When Zn₂SnTe₄ in P4̄2m is calculated with r2SCAN+rVV10, the average on-site harmonic force constant for zinc is 82 N/m, the average on-site harmonic force constant for tin is 147 N/m and the average on-site harmonic force constant for tellurium is 102 N/m.
We ran r2SCAN on BaLa₂(Te₃O₈)(TeO₃)₂ in C2/c and found that its average on-site harmonic force constant for barium is 82 N/m, its average on-site harmonic force constant for lanthanum is 170 N/m, its average on-site harmonic force constant for tellurium is 483 N/m and its average on-site harmonic force constant for oxygen is 193 N/m.
When PbMn(SO₄)₂ in P4₃2₁2 is calculated with r2SCAN+U, the average on-site harmonic force constant for lead is 81 N/m, the average on-site harmonic force constant for manganese is 115 N/m, the average on-site harmonic force constant for sulfur is 1208 N/m and the average on-site harmonic force constant for oxygen is 351 N/m.
When Cs₂Ti(IO₃)₆ in R3̄ is calculated with r2SCAN, the average on-site harmonic force constant for cesium is 43 N/m, the average on-site harmonic force constant for titanium is 311 N/m, the average on-site harmonic force constant for iodine is 593 N/m and the average on-site harmonic force constant for oxygen is 210 N/m.
When LiCrS₂ in P3̄m1 is calculated with r2SCAN, the average on-site harmonic force constant for lithium is 28 N/m, the average on-site harmonic force constant for chromium is 192 N/m and the average on-site harmonic force constant for sulfur is 138 N/m.
When Mg₂(SeO₃)F₂ in Pnma is calculated with r2SCAN, the average on-site harmonic force constant for magnesium is 167 N/m, the average on-site harmonic force constant for selenium is 586 N/m, the average on-site harmonic force constant for oxygen is 254 N/m and the average on-site harmonic force constant for fluorine is 116 N/m.
We ran r2SCAN+U on Sr₂MnGe₂O₇ in P4̄2₁m and found that its average on-site harmonic force constant for strontium is 92 N/m, its average on-site harmonic force constant for manganese is 194 N/m, its average on-site harmonic force constant for germanium is 601 N/m and its average on-site harmonic force constant for oxygen is 232 N/m.
When Rb₂Nb₃Cl₉ in C2/m is calculated with r2SCAN+rVV10, the average on-site harmonic force constant for rubidium is 32 N/m, the average on-site harmonic force constant for niobium is 299 N/m and the average on-site harmonic force constant for chlorine is 93 N/m.
We ran r2SCAN on Re3P4 in C2/m and found that its average on-site harmonic force constant for rhenium is 325 N/m and its average on-site harmonic force constant for phosphorus is 214 N/m.
We ran r2SCAN+U on NiIrTeO₆ in P3̄1c and found that its average on-site harmonic force constant for nickel is 123 N/m, its average on-site harmonic force constant for iridium is 674 N/m, its average on-site harmonic force constant for tellurium is 534 N/m and its average on-site harmonic force constant for oxygen is 226 N/m.
We ran r2SCAN on half-Heusler ScPtBi and found that its average on-site harmonic force constant for scandium is 114 N/m, its average on-site harmonic force constant for platinum is 131 N/m and its average on-site harmonic force constant for bismuth is 156 N/m.
We ran r2SCAN on SrHgO2 in R-3m and found that its average on-site harmonic force constant for strontium is 119 N/m, its average on-site harmonic force constant for mercury is 255 N/m and its average on-site harmonic force constant for oxygen is 168 N/m.
We ran r2SCAN+rVV10 on tin sesquisulfide in P2₁/m and found that its average on-site harmonic force constant for tin is 116 N/m and its average on-site harmonic force constant for sulfur is 102 N/m.
When BaAg₂ZnF₈ in P1̄ is calculated with r2SCAN, the average on-site harmonic force constant for silver is 220 N/m, the average on-site harmonic force constant for barium is 105 N/m, the average on-site harmonic force constant for zinc is 150 N/m and the average on-site harmonic force constant for fluorine is 89 N/m.
When Pb₂(C₂O₄)Cl₂ in C2/m is calculated with r2SCAN, the average on-site harmonic force constant for lead is 66 N/m, the average on-site harmonic force constant for carbon is 850 N/m, the average on-site harmonic force constant for oxygen is 405 N/m and the average on-site harmonic force constant for chlorine is 37 N/m.
When C15b AuBe₅ is calculated with r2SCAN, the average on-site harmonic force constant for gold is 129 N/m and the average on-site harmonic force constant for beryllium is 127 N/m.